First-principles data

bare Ir(111), surface Ir atom (bonded to 9 Ir, and to Sn of the adsorbate; level with the adsorbate-free surface's top heavy atom) beside intact adsorbed SnCl4, coverage 0.98 per nm² by r2SCAN+rVV10 (remark: partly dissociated, with a bond stretched by over 18%; at best metastable, as a reacted form is lower) -> shortest bond length Ir-Ir 2.66 Å, longest bond length Ir-Ir 2.75 Å, bond length Ir-Sn (to the adsorbate) 2.64 Å
the reaction AlH3Br* → AlH3* + Br* on Al-terminated D023-ZrAl3(110) by optB88-vdW//rev-vdW-DF2 (remark: this method puts whole depositions too far uphill) -> reaction energy (each species adsorbed separately) -0.37 eV
a-GaZnO (Ga:Zn = 1:2), Zn atom (bonded to 4 O; 3.81 Å from the defect) at an O vacancy holding two H (charge 0; as two H on metals; the missing O was bonded to 2 Ga and 1 Zn; nearest metals Zn at 1.7 Å, Ga at 2.3 Å, Ga at 2.3 Å, Zn at 3.4 Å and Ga at 3.4 Å) by r²SCAN (remark: not checked against measurements; a learned potential made the glass; with the core hole its sign may differ) -> initial-state Zn 1s binding-energy shift (relative to its element's mean in the defect-free film) 0.10 eV, initial-state Zn 1s binding-energy shift (relative to the same atom without the defect) 0.03 eV
interstitial hydrogen near the interface between amorphous La2O3 and the underlying amorphous HfO2, z = 0.1 Å into a-La2O3 (z = 0 at interface 1), nearest bonded atoms 1 O at q = +1, 1 Hf and 2 La at q = -1, ε_F = ε_VBM of a-La2O3, μ set by molecular H2 by r²SCAN (remark: one site in one model; not checked against measurements) -> formation energy (charge +1) -2.28 eV, formation energy (charge -1) 2.58 eV
chlorinated monoclinic HfO2(-111) bearing 2.3 terminal Cl/nm² and 6.9 μ-Cl/nm², one impact of a neutral 25 eV Ar atom, incident along the normal, aimed at a point 0.1 Å from the highest Hf atom, on a line that passes 0.10 Å from Hf at the top and 1.27 Å from O 1.5 Å below the top, slab at 0 K by r2SCAN molecular dynamics (remark: the total energy wasn't well conserved; one trajectory, not a mean) -> kinetic energy of the atoms that stay (at the run's end, after 546 fs) 5.04 eV, gain in potential energy (at the run's end, after 546 fs) 4.84 eV, energy carried off by the damping that stands for the surrounding solid (at the run's end, after 546 fs) 6.53 eV
SiH3Cl on Mo3Si(110) with Si termination and an I precoverage of 5.9 per nm², surface cell area 1.35 nm² by optB88-vdW//rev-vdW-DF2 (remark: the same calculation in rev-vdW-DF2 missed its lab check on clean surfaces; it binds differently on the clean surface) -> change in adsorption energy from the clean surface (positive if weaker) 1.13 eV
first intermediate in the aqueous cleavage of the In-O bond of In(OH)2(H2O)-OSi(OH)3 (a cluster model of a silicate of In) by HCl, 3 further explicit waters, etchant at 1 mol/L, its parts already together, a path on which the metal first binds the new group; at this point: with the bond whole and a new group other than water on the metal by B3LYP-D4/C-PCM -> In-O distance (bond to the leaving group) 2.141 Å, In-Cl distance (new bond) 2.468 Å, angle between the new bond and the bond to the leaving group 99 degrees
the gas-phase ligand exchange IrH(CO)4 + SiH3N(CH3)2 → Ir(N(CH3)2)(CO)4 + SiH4 by r2SCAN-D4//ωB97X-D3(BJ) (remark: not checked against measurements) -> reaction enthalpy at 298 K 137.6 kJ/mol
an extra F atom in amorphous W64B20N16, in one cell, at the highest saddle of the easiest endless path, with nearby atoms B 1.95, W 2.01, W 2.10 Å away, without zero-point energy by RPBE on rescaled r2SCAN geometries (remark: not checked against measurements; one hop may have a higher saddle; for H in metallic glasses such barriers are mostly above the measured ones; a learned potential made the glass) -> activation energy of permeation (per atom, from F2 gas) 0.97 eV
YAG (Y3Al5O12) in Ia-3d, vanadium (V, which isn't a vacancy) on Y's site by DD-RSH-CAM (remark: less sure for a partly filled d or f shell; the host's gap may be too wide; this method missed its lab check) -> transition level above valence band (+2/+1) 1.17 eV, transition level below conduction band (+2/+1) 6.91 eV, transition level above valence band (+1/0) 2.24 eV, transition level below conduction band (+1/0) 5.84 eV, transition level above valence band (0/-1) 5.35 eV, transition level below conduction band (0/-1) 2.72 eV
surface obtained by adding 1.1 F atoms per nm² to bare Al(110), recoil ejection of AlF from the surface, whole AlF group kicked along the outward surface normal, 7 Al–Al bonds to the surface, group's Al atom 1.68 Å below the topmost atom, 0.90 nm² cell, 0 K by r2SCAN molecular dynamics (remark: not checked against measurements) -> outward kinetic energy left to the AlF once it has escaped (estimated after a recoil of 2.492 eV) 0.01 eV, outward kinetic energy left to the AlF once it has escaped (estimated after a recoil of 2.629 eV) 0.15 eV, outward kinetic energy left to the AlF once it has escaped (estimated after a recoil of 3.498 eV) 1.05 eV
gaseous RuCl2Br2, name: dibromodichlororuthenium by binary-encounter-Bethe (BEB) theory on G0W0 levels//ωB97X-D3(BJ) (remark: not checked against measurements) -> peak total electron-impact ionization cross section 20.6 Å², electron energy at the peak of the ionization cross section 68 eV